DFT results

* ordered CsLiPSe3 (P21/c): the study of doping limits (r2SCAN, against HSE06's band edges) upper limit of the Fermi level under n-type doping, measured down from the CBM 1.51 eV
* Fe1 Ge2 O7 Pr1 (P21/c): r2SCAN+U shear modulus 57 GPa, Young's modulus E 152 GPa
* C3 Hf1 Ti2 (Immm), interstitial B: DFT-r2SCAN E_bind (single B interstitial) -1.65 eV, volume change on inserting one B atom 6.3 Å³, net cell magnetic moment change ΔM for one added B atom 0.00 μ_B
* Ca1 Cl4 Pb1 (C2/m): r2SCAN+rVV10 cell volume per atom 29.1 A^3/atom
* Cr1 Mg24 Te32 Zn7 (P-42m): r2SCAN+rVV10 E_form -0.87 eV atom⁻¹
* As16 P16 Pb1 Si16 Zn15 (C2): r2SCANh E_form -0.31 eV atom⁻¹
* chalcopyrite ZnSiP2 (I-42d), start: r²SCAN: G₀W₀@r2SCAN smallest direct quasiparticle gap from G0W0 on top of r2SCAN 2.15 eV, energy difference between the lowest direct and fundamental quasiparticle gaps (G₀W₀, r²SCAN starting point) 0.00 eV [expt.: smallest direct gap = 3.03 eV (80 K, thermoreflection)]
* Mo2Co3Si Laves phase (0001): the study of adsorption in BEEF-vdW (on RPBE's structures) BEEF-vdW error estimate for E_ads(H) 0.09 eV, BEEF-vdW error estimate for E_ads(Cl) 0.16 eV, BEEF-vdW ensemble standard deviation of E_ads(H) − E_ads(Cl) 0.17 eV